Simulation summary

H2 adsorbed on Ni/Si-terminated NiSi(111) precovered with 1.9 (EtCp) per nm² (1.54 nm² cell) was studied in r2SCAN+rVV10//rev-vdW-DF2 (remark: the same calculation in rev-vdW-DF2 missed its lab check on clean surfaces; the clean surface's cell may differ in width), where its coverage-induced change in adsorption energy from the clean surface (positive if weaker) equals -0.02 eV.
Within ωB97M-V/SMD//B3LYP-D4 with no outer waters, Pt(C3H2O4)(OH)(H2O)⁻ (aq) (square planar, singlet, ligand bound by 2 carboxyl O; ligand, in any protonation state: malonate) is found to have an orbital energy of the HOMO of -8.590 eV, an orbital energy of the possibly diffuse LUMO of 0.713 eV, a continuum-model energy of solvation of -305.3 kJ/mol and a total dipole moment (COM origin) of 11.93 D.
Ca on Hf's site next to interstitial H in monoclinic HfO2 (P21/c) (net spin 1 μB at charge -2 and 0 μB at charge -3, in a metastable form at charge -2) was studied in HISS (remark: one charge is never the lowest (negative U); the pair isn't bound at some charges), where its ΔQ (-2/-3) equals 4.14 amu^½ Å and its largest atomic displacement between the -2 and -3 charge states equals 0.56 Å.
Y(C2H7O7P2)(H2O)6²⁺ (aq) (square antiprismatic, singlet, ligand bound by 2 phosphoryl O, protonated at alcohol O and phosphoryl O ×3; ligand, in any protonation state: 1-hydroxyethane-1,1-diphosphonate) was studied in ωB97M-V/SMD//B3LYP-D4 with no outer waters, where its orbital energy of the HOMO equals -10.424 eV, its orbital energy of the possibly diffuse LUMO equals 0.343 eV, its continuum-model energy of solvation equals -954.6 kJ/mol and its total dipole moment (COM origin) equals 22.24 D.
Within r2SCAN, an H atom (of a hydroxyl; nearest O at 0.986 and 1.83 Å; its O has In at 2.21 Å (which has 6 O), In at 2.23 Å (5 O)) at an O vacancy holding two H (charge +2; as one H on metal and a hydroxyl; the missing O was bonded to 4 In; nearest metals In at 1.9 Å, In at 2.0 Å, In at 2.4 Å, In at 2.6 Å and In at 3.3 Å) in a-In-Zn-O (cation ratio In:Zn = 2:1) (remark: such values missed their lab check, which had only other elements; a learned potential made the glass; includes a lasting rearrangement of the glass) is found to have a ²H quadrupole coupling constant C_Q of 0.230 MHz and an EFG tensor asymmetry of 0.09.
nitrogen vacancy (V_N) in the vicinity of the Si3N4/GaN(1-100) interface (1.6 Å into the GaN from interface 2, site bonded to 4 Ga) was studied in HSE06 (remark: one site in one model; this method missed its lab check), where its isotropic 69Ga hyperfine parameter at the most spin-polarized atom in charge state +2 equals 193.4 MHz.
trivalent Si center back-bonded to two Si atoms and one O atom near the Si(001)/HfSiO4 interface (0.7 Å into the Si from interface 1, the upper (001) face of Si against HfSiO4, total charge 0, reaction: Si-H + H′2 → Si-H′ + HH′) was studied in r2SCAN (remark: one path at one site in one model; the products have a lower arrangement; the same calculation in HSE06 missed its lab check), where its product-state energy referenced to the isolated neutral passivated defect and gaseous H2 equals 0.37 eV.
Within HSE06, a substitutional lithium impurity at the gallium site next to a substitutional zinc impurity at the gallium site in wurtzite GaN (M_tot = 2 μ_B at q = +1, M_tot = 1 μ_B at q = 0) (remark: from an extrapolated curve; such values missed their lab check) is found to have an E_rel (q = +1, from the q = 0 geometry) of 0.89 eV and a Huang–Rhys factor on the q = +1 potential energy surface, starting from the q = 0 structure of 21.
Within DD-PBE0 on r2SCAN+rVV10 geometries, (Y, V) co-doped rutile TiO2 with 1 Y and 1 V on Ti sites in 16 formula units (stress-free P1 structure, lowest-energy arrangement identified) (remark: not checked against measurements; the rutile cell can't hold a distortion that may lower it) is found to have a calculated E_gap of 2.89 eV.
Within HSE06-D3//r2SCAN+rVV10, acetic acid adsorbed on a free monolayer of MoSe2 (coverage 0.66 per nm², intact) (remark: not checked against measurements) is found to have an adsorption energy, negative when adsorption is favourable of -0.39 eV.
Within r2SCAN, N impurity at the Sigma 11 (113) symmetric tilt boundary about [1-10] in fcc Ag (preferred interstitial site, areal solute density 1/0.70 nm⁻²) (remark: this method missed its lab check) is found to have an E_seg relative to an interstitial site in bulk Ag (negative if bound) of -0.36 eV.
Within harmonic transition-state theory on RPBE//rev-vdW-DF2, the dissociation of adsorbed SiFI3 into adsorbed SiFI2 and adsorbed I on the Si-terminated (021) surface of ZrSi2 (c < a < b setting) (remark: the saddle is mainly another motion than the bond's breaking) is found to have a log10(k_rev/s⁻¹) at 300 °C, per site at unit coverages of 0.0 and a log10 of the reactive sticking probability at 300 °C of -8.0.
Ir(CH2CHCH2)(CO)3* dissociation to Ir(CH2CCH2)(CO)3* + H* on NH/Ir(111) with 5.6 NH species/nm² (slab area 1.61 × 10⁻¹⁴ cm² per cell) was studied in harmonic transition-state theory on r2SCAN+rVV10//rev-vdW-DF2 (remark: the same calculation in rev-vdW-DF2 missed its lab check on clean surfaces' barriers; the layer has a lower arrangement that the search missed; the layer rearranges into a higher form than its reference, and a lower one may exist; the search may have missed a lower arrangement of the layer; may be too fast, as any rise to the separated fragments isn't counted), where its log10 of the unblocked reaction probability per gas-surface encounter at 300 °C (no blocking by the layer) equals 0.0.
La substituting for Hf in a TiN(111)/monoclinic HfO2(001)/TiN(111) stack (7-fold O-coordinated site in m-HfO2, 7.7 Å from the electrode's outermost plane at interface 2, 6.3×10¹³ cm⁻²) was studied in LAK (remark: one site in one model; unstable Bader basins), where its defect-to-electrode electron transfer (Bader charge analysis) equals -0.02 and its atoms-in-molecules (AIM) net charge on the lanthanum atom equals 2.17 e.
the reaction 13/3 Al(CH3CH(CH2)CH3)3(g) + [RuCl2(CO)3]2(g) → Ru2Al3(s) + 4/3 AlCl3(g) + 13 CH3C(CH2)CH3(g) + 6 CO(g) + 13/2 H2(g) was studied in RPBE//rev-vdW-DF2 (remark: this method missed its lab check, putting depositions too far uphill), where its ΔE_el for the reaction equals 4.02 eV, its Δ_rG at 200 °C, p_i = 1 bar for every gas equals -13.30 eV, its Δ_rG at 300 °C, p_i = 1 bar for every gas equals -16.43 eV and its Δ_rG at 400 °C, p_i = 1 bar for every gas equals -19.54 eV.
A substitutional rhodium impurity at the zinc site in wurtzite ZnO (charge +1, spin 1, about C3v symmetry, nucleus: Rh with 5 O at 2.04 to 2.08 Å, part of the defect and with the most spin) was studied in HSE06 (remark: transition-metal guests' couplings missed their lab check; the orbital term is left out, and may be large), where its A_iso(¹⁰³Rh) equals 55.0 MHz and its anisotropic ¹⁰³Rh hyperfine constant b (A∥ = a + 2b) equals 24.9 MHz.
Within LDA, Se-substituted polar orthorhombic HfO2 (Pca2_1) with Se on 1.56% of the anion sites (Hf32O63Se supercell, zero stress) (remark: not checked against measurements) is found to have an a-axis lattice constant of 5.203 Å, a lattice constant b of 5.002 Å and a unit-cell dimension along the c axis of 5.007 Å.
Within r2SCAN, a Si vacancy with N in place of C beside it near the interface of SiO2 on the polar faces of 4H-SiC (at a depth of 3.2 Å in 4H-SiC, measured from interface 1 between its Si face (0001) and SiO2) (remark: one site in one model; a metastable level in HSE06; the defect moves or rebonds away from this site; includes a wider rearrangement of the stack; its rebonding leaves an atom further out short of a bond; the same calculation in HSE06 missed its lab check) is found to have a thermodynamic charge-state transition energy (+3/+2) measured from the valence band top of 4H-SiC of 0.14 eV and a thermodynamic charge-state transition energy (+2/+1) measured from the valence band top of 4H-SiC of 0.26 eV.
Within rev-vdW-DF2, a bilayer of α-In2Se3-type Al2Se3 (fourfold side up) on α-In2Se3-type Al2Se3 (fourfold side down) midway between AbBcA BaCcB and AbBcA CbAaC stacking (sites lettered from the bottom, anions in capitals) (remark: not checked against measurements; sensitive to the choice of valence shells) is found to have an E_tot − E_tot(AbBcA BaCcB stacking) of 15.53 meV per unit cell and a vertical distance between the nearest atomic planes of adjacent layers of 3.336 Å.
Iron diffusion by exchange with a vacancy in cubic RhAl (Pm-3m) (substituting for Al, as a complex with a vacant Al site) was studied in RPBE on r2SCAN geometries (remark: the same calculation in r2SCAN missed its lab check), where its Q at fixed vacancy concentration equals 2.42 eV.
A Ga atom (bonded to 4 O; 2.87 Å from the defect) at interstitial H (charge -1; as a hydroxyl; nearest metals Zn at 2.5 Å, In at 2.6 Å, In at 2.7 Å, In at 2.7 Å and In at 2.7 Å) in amorphous InGaZnO4 quenched at 3 K/ps was studied in LAK on r2SCAN geometries (remark: such values missed their lab check; a learned potential made the glass; metals trap two of the electrons, and in HSE06 such forms are almost never as stable as charge +1; includes a lasting rearrangement of the glass), where its C_Q(⁷¹Ga) equals -10.0 MHz.
Within rev-vdW-DF2, the band of the bend of OH bonded to two Al and Mo (one mode per cell) at the reacting site before the step O-H* + (O)2MoF4* → (O)3MoF3* + HF (earlier: MoF6 binds at O-H and loses F as HF, then the grafted group loses F as HF to another O-H) on hydroxylated α-Al2O3(0001), with 15.3 bridging OH per nm² (1.4 nm² cell) (remark: not checked against measurements; less sure, as it couples to atoms that were held) is found to have an IR intensity per cell with the field normal to the surface of 5.5 km/mol.
A substitutional hafnium impurity at the indium site next to an oxygen interstitial in bixbyite In2O3 (charge -1, C1 symmetry, local vibrational mode: the highest of 5) was studied in r2SCAN (remark: its lab check passed, but had no case like this), where its harmonic ¹⁶O → ¹⁸O isotope shift for the defect O atom equals -11.9 cm⁻¹ and its ν_harm(¹⁸O) − ν_harm(¹⁶O) for substitution of one oxygen atom 2.49 Å from the O of the defect equals -11.4 cm⁻¹.
Within PBEsol ΔSCF on r2SCAN+rVV10 geometries, an N atom (in a molecule with no bond to the surface; bonded to 2 H and C; accepting an H bond from N, donating 2 H bonds to N) of intact adsorbed aniline on amorphous Si3N4 with areal densities of 4.3 × 10¹⁴ NH2/cm² and 4.3 × 10¹⁴ NH/cm² (adsorption density 0.86 nm⁻²) (remark: not checked against measurements; one small patch, and a learned potential made the glass; the surface is metastable, as it has a lower form) is found to have a N 1s photoemission binding-energy shift ΔE_b from the N site bonded to 2 H and C in an isolated aniline molecule of -2.49 eV.